Compound	Space group	Case	Theory	Remark	Result
InC	P6_3/mmc	-	optB86b-vdW	-	D(E) averaged from about 0.2 eV below to about 0.2 eV above E_F 0.500 states/eV per atom; average Fermi velocity 6.090 10⁵ m/s
α-Sn	Fd-3m	(001) biaxial strain, ε = -0.5%	PBE+D3(BJ)	-	D(E) averaged from about 0.2 eV below to about 0.2 eV above E_F 0.062 states/eV per atom; strain energy E_s 0.310 meV atom⁻¹; average of the two in-plane principal stresses (tension taken as positive) -0.289 GPa
CoAuAl	P3m1	-	PBEsol	-	D(E) averaged from about 0.2 eV below to about 0.2 eV above E_F 0.737 states/eV per atom; average Fermi velocity 3.184 10⁵ m/s; spin polarization near the Fermi level -37.16 %; maximum spin magnetic moment on a single atom 0.952 μB
ZrZn2Ge	P4/mmm	-	PBEsol	-	D(E) averaged from about 0.2 eV below to about 0.2 eV above E_F 0.315 states/eV per atom; average Fermi velocity 7.424 10⁵ m/s
InGaBi2	P-4m2	-	PBE+D3(BJ)	doubtful	D(E) averaged from about 0.2 eV below to about 0.2 eV above E_F 0.101 states/eV per atom
Ni3Sn2Bi2	Cm	uniaxial strain ∥ [100]: -1%	optB86b-vdW	-	D(E) averaged from about 0.2 eV below to about 0.2 eV above E_F 0.507 states/eV per atom
La2AlRuO6	P4/mmm	at the lattice parameters of La2TiRuO6	LDA	-	D(E) averaged from about 0.2 eV below to about 0.2 eV above E_F 0.373 states/eV per atom
MoIr	R-3m	-	rSCAN	-	D(E) averaged from about 0.2 eV below to about 0.2 eV above E_F 0.771 states/eV per atom; average Fermi velocity 6.600 10⁵ m/s; ΔE relative to P-3m1 -232.2 meV atom⁻¹
Mn2AsCl	P4mm	-	rev-vdW-DF2	not the ground state	D(E) averaged from about 0.2 eV below to about 0.2 eV above E_F 0.791 states/eV per atom; average Fermi velocity 2.033 10⁵ m/s; spin polarization near the Fermi level 58.31 %; maximum spin magnetic moment on a single atom 1.533 μB
CuGaS2	P4/mmm	uniaxial strain ∥ [001]: -2.4%	PBE+D3(BJ)	-	D(E) averaged from about 0.2 eV below to about 0.2 eV above E_F 0.361 states/eV per atom; average Fermi velocity 7.036 10⁵ m/s; strain energy E_s 6.053 meV atom⁻¹; applied uniaxial stress (σ > 0 for tension) -5.553 GPa
Pt2Mo-type VNi2	Immm	-1% uniaxial strain along [100]	rev-vdW-DF2	-	D(E) averaged from about 0.2 eV below to about 0.2 eV above E_F 0.849 states/eV per atom; average Fermi velocity 3.588 10⁵ m/s
Pt2Ni2Ga3Al3	Pm	-	PBE	-	D(E) averaged from about 0.2 eV below to about 0.2 eV above E_F 0.226 states/eV per atom; Voigt–Reuss–Hill shear modulus 63.71 GPa; Hill-averaged Young's modulus 164.8 GPa
CrMoN2	Pmm2	-	PBE	-	D(E) averaged from about 0.2 eV below to about 0.2 eV above E_F 0.651 states/eV per atom; average Fermi velocity 3.420 10⁵ m/s
Cu3Au-type TiZn3	-	-	rSCAN	-	D(E) averaged from about 0.2 eV below to about 0.2 eV above E_F 0.768 states/eV per atom; average Fermi velocity 3.760 10⁵ m/s
Mn3AgZn4	Cmmm	at the lattice parameters of Mn3CuZn4	LDA	-	D(E) averaged from about 0.2 eV below to about 0.2 eV above E_F 0.711 states/eV per atom; spin polarization near the Fermi level -35.56 %; maximum spin magnetic moment on a single atom 2.506 μB
Sc2Ga	P6_3/mmc	-	SCAN	-	D(E) averaged from about 0.2 eV below to about 0.2 eV above E_F 1.314 states/eV per atom
SiSn	P6_3/mmc	-	optB86b-vdW	-	D(E) averaged from about 0.2 eV below to about 0.2 eV above E_F 0.534 states/eV per atom; average Fermi velocity 10.31 10⁵ m/s
Ru2Ni2CuAl5	P2/m	uniaxial strain ∥ [001]: -2.4%	PBE	-	D(E) averaged from about 0.2 eV below to about 0.2 eV above E_F 0.362 states/eV per atom
HfTiW4	F-43m	-	optB88-vdW	-	D(E) averaged from about 0.2 eV below to about 0.2 eV above E_F 0.450 states/eV per atom
TaAsF	P3m1	at the lattice parameters of TaPF	rev-vdW-DF2	-	D(E) averaged from about 0.2 eV below to about 0.2 eV above E_F 0.731 states/eV per atom; average Fermi velocity 3.357 10⁵ m/s
Si5C3	Pm	at 12 gigapascals	LAK	-	D(E) averaged from about 0.2 eV below to about 0.2 eV above E_F 0.206 states/eV per atom
beta-H2CoO2	-	+1.6% (0001) biaxial strain, out-of-plane dimension fixed	optB88-vdW	doubtful: the average over energy may be far from the value at the Fermi level itself, and can even change the other way	D(E) averaged from about 0.2 eV below to about 0.2 eV above E_F 1.052 states/eV per atom
AgCuZn2	P4/mmm	-	MS2	-	D(E) averaged from about 0.2 eV below to about 0.2 eV above E_F 0.255 states/eV per atom; average Fermi velocity 11.98 10⁵ m/s
InWO3	Pm-3m	[001] axis strained by +1.5%, remaining dimensions unchanged	PBEsol	doubtful	D(E) averaged from about 0.2 eV below to about 0.2 eV above E_F 0.242 states/eV per atom